Calculated properties

PET-OMat-S (machine-learned potential) gives the neutral v<sub>C</sub> defect in NpB<sub>2</sub>C in R-3m, No. 166 (24-atom supercell, referenced to the pure elements) an E<sub>f</sub> of 1.51 eV.
PBEsol gives the P<sub>S</sub> defect (next to 1 Co and 3 Cr) in Cr<sub>4</sub>CoGaS<sub>8</sub> in F-43m, No. 216 (substituted fraction x = 1/32) (remark: doubtful: the moment doesn't fit the electron count, so bands are partly filled on this k-mesh) a net magnetic moment of the simulation cell (spin only) of 36 μB and a max. atomic spin moment m<sub>s</sub> of 2.517 μB.
r²SCAN gives the Zr<sub>La</sub> defect (4-fold site) in La<sub>3</sub>Rh<sub>2</sub> in R-3, No. 148 (substituted fraction x = 1/18) an electronic DOS in a window of about ±0.4 eV centered on the Fermi energy of 0.802 states/eV per atom.
AM05 predicts that ScGeTe(100) in P4/nmm, No. 129 (5.7 Å slab) (remark: doubtful) has an electronic DOS in a window of about ±0.2 eV centered on the Fermi energy of 0.641 states/eV per atom.
r²SCAN predicts that the (010) surface of MnSbS2Cl in Pnma (7.5 Å film) (remark: not the ground state) has a max. atomic spin moment m<sub>s</sub> of 4.439 μB.
PBEsol gives the (10-10) surface of PdNiGe in P-62m (10.8 Å film) a WF of 4.71 eV.
PET-OMAD-S (machine-learned potential) gives TiNb<sub>4</sub>Mo<sub>5</sub> in P4/mmm, No. 123 a G<sub>Hill</sub> of 44.94 GPa, a polycrystalline Young's modulus (Hill) of 125.0 GPa, a C<sub>11</sub> of 295.5 GPa, a C<sub>12</sub> of 140.5 GPa, a C<sub>13</sub> of 139.4 GPa and a C<sub>33</sub> of 293.3 GPa.
r²SCAN predicts that the neutral Cd<sub>i</sub> defect in MgCd<sub>5</sub>Te<sub>6</sub> in P-4m2, No. 115 (24-atom supercell, referenced to the pure elements) (remark: doubtful) has an E<sub>f</sub> of 1.82 eV.
HSE06 predicts that Sn<sub>2</sub>BiSbSe<sub>5</sub>(010) in Cm, No. 8 (5.8 Å slab) has an ionization energy of 4.99 eV.
r²SCAN+rVV10 predicts that a neutral Mg vacancy (next to 6 Mg and 8 Rh) in Mg3TiRh4 in R-3m (32-atom cell, from the pure elements) (remark: doubtful: it includes the strain energy of another functional's geometry) has an E<sub>f</sub> of 3.52 eV.
HSE06 predicts that Sc<sub>5</sub>IrPt<sub>4</sub>(101) in P4/mmm, No. 123 (12.8 Å slab) has a calculated electronic band gap of 0.00 eV.
r²SCAN gives the Cd<sub>Ga</sub> defect in La<sub>3</sub>Ni<sub>4</sub>Ga<sub>2</sub> in C2/m, No. 12 (substituted fraction x = 1/6) an a-axis length of 10.19 Å, a cell length b of 4.271 Å, a cell length c of 8.267 Å, an average distance from the dopant site to its 5 nearest neighbors of 2.622 Å and a relative change in volume per atom of 1.219 %.
r²SCANh gives HfTiGe2O8 in Pmmm a calculated max. energy gap near E<sub>F</sub> of 2.703 eV and a calculated HOMO-LUMO energy gap ΔE<sub>HL</sub> of 2.703 eV.
PET-OMat-S+D3(BJ) (machine-learned potential) gives MgVO<sub>3</sub> in Cmcm, No. 63 a G<sub>Hill</sub> of 31.31 GPa, a polycrystalline Young's modulus (Hill) of 85.99 GPa, a VRH Poisson's ratio of 0.373, a longitudinal sound speed in the polycrystalline material of 7.343 km s⁻¹, an isotropic aggregate V<sub>S</sub> of 3.301 km s⁻¹ and a θ<sub>D</sub> from elastic constants of 457.2 K.
PET-OMat-S (machine-learned potential) gives Fe<sub>5</sub>Al<sub>2</sub>(10-11) in R-3m, No. 166 (10.2 Å slab) a γ<sub>surf</sub> of 2.54 J/m2.
rVV10 predicts that the (100) surface of YbGa2Al2 in I4/mmm (8.3 Å film) has a WF of 4.25 eV.
HISS predicts that a sheet of GaSF in R3m (1 layer) (remark: doubtful) has an ionization energy of 8.20 eV.
HSE06 gives the Se<sub>Br</sub> defect (site 1 of 4) in CsTlBr<sub>4</sub> in P2<sub>1</sub>2<sub>1</sub>2<sub>1</sub>, No. 19 (3.12% Se-doped) a calculated max. energy gap near E<sub>F</sub> of 1.985 eV, a calculated HOMO-LUMO energy gap ΔE<sub>HL</sub> of 1.985 eV, a net magnetic moment of the simulation cell (spin only) of 1 μB and a max. atomic spin moment m<sub>s</sub> of 0.606 μB.
TASK predicts that YbMgSn in P-62m, No. 189 (remark: 4f levels left out) has a calculated direct gap E<sub>g</sub>,dir of 0.231 eV.
LDA gives the neutral v<sub>Sn</sub> defect in Pb<sub>3</sub>SnSe<sub>4</sub> in P-1, No. 2 (32-atom supercell) a calculated HOMO-LUMO energy gap ΔE<sub>HL</sub> of 0.000 eV.
r²SCAN gives the Zr<sub>Sc</sub> defect in ScTiMn<sub>4</sub> in F-43m, No. 216 (substituted fraction x = 1/4) (remark: doubtful) a substitutional energy of -0.37 eV.
r²SCAN predicts that the Li<sub>Ni</sub> defect in MoNiAl<sub>10</sub> in R-3, No. 148 (substituted fraction x = 1/4) has an a-axis length of 4.896 Å, a cell length c of 26.15 Å, an average distance from the dopant site to its 12 nearest neighbors of 2.784 Å and a relative change in volume per atom of 0.859 %.
r²SCAN predicts that a neutral La interstitial in La3Pt2Zn4 in C2/m (27-atom cell) has an electronic DOS in a window of about ±0.4 eV centered on the Fermi energy of 0.694 states/eV per atom.
PBEsol gives the Ru<sub>Rh</sub> defect in RhBiSe in P2<sub>1</sub>3, No. 198 (substituted fraction x = 1/8) (remark: doubtful) a substitutional energy of 0.97 eV.
HSE06 gives the neutral Si<sub>i</sub> defect in Ti<sub>10</sub>Si<sub>7</sub> in P-31m, No. 162 (34-atom supercell) an electronic DOS in a window of about ±0.4 eV centered on the Fermi energy of 0.447 states/eV per atom.
HSE06 predicts that Sr2Pd2In3 in C2/m (remark: doubtful: it includes the strain energy of another functional's geometry) has a formation energy from the elements of -0.71 eV per atom.
r²SCAN gives the Fe<sub>Sn</sub> defect in orthorhombic SrSnO<sub>3</sub> in Pnma, No. 62 (substituted fraction x = 1/8) a net magnetic moment of the simulation cell (spin only) of 4 μB and a max. atomic spin moment m<sub>s</sub> of 3.321 μB.
HSE06 gives KIO<sub>2</sub>F<sub>2</sub> in Pca2<sub>1</sub>, No. 29 a calculated electronic band gap of 5.98 eV.
PBEsol gives a (110)-oriented film of TiMoC (thickness of about 8 Å, with substitution of the outermost Ti by Zr) a WF of 3.08 eV.
BEEF-vdW gives BaCoAuP in P4/nmm, No. 129 an electronic DOS in a window of about ±0.2 eV centered on the Fermi energy of 0.635 states/eV per atom, a degree of spin polarisation around E<sub>F</sub> of 18.59 % and a max. atomic spin moment m<sub>s</sub> of 0.416 μB.
r²SCAN+SOC gives SrCaPt<sub>2</sub>Al<sub>6</sub> in Amm2, No. 38 an electronic DOS in a window of about ±0.4 eV centered on the Fermi energy of 0.420 states/eV per atom and an E<sub>mix</sub> (ref. SrPtAl<sub>3</sub> and CaPtAl<sub>3</sub>, both I4mm) of 2.925 meV per atom.
r²SCAN predicts that the Sn<sub>Fe</sub> defect (site 2 of 2) in angelellite (Fe<sub>4</sub>As<sub>2</sub>O<sub>11</sub>) (substituted fraction x = 1/8) (remark: not the ground state; doubtful) has a substitutional energy of -0.36 eV.